Task: estimate the r2SCAN+rVV10 result for a gain peak (mostly the antisymmetric C-H stretch of CH2 bonded to two C) in the infrared difference spectrum (after less before, reacting groups only, field normal to the surface, 20 cm-1 line width) of the step O-H* + SiMe3(NC4H8) → O-SiMe2(NC4H8)* + CH4 on α-cristobalite SiO2(101) with 4.9 single silanols per nm² (1.6 nm² cell) (remark: not checked against measurements; the product may have lower forms).
Answer: IR intensity increase ΔI per cell, as one line of the same peak height 28 km/mol